Computed values

Within r²SCAN+rVV10, the reaction MoO2(acac)2 → MoO(acac)2* + O* (MoO2(acac)2 = bis(acetylacetonato)dioxomolybdenum) on clean W(110) surface (1.48 nm² periodic slab model) (remark: this method missed its lab check on barriers; a higher saddle may lie on the way; other bonds change too; the adsorbed molecule has a nearly broken bond; the saddle may be that of another motion) is found to have an activation barrier (from the adsorbed state) of 0.05 eV.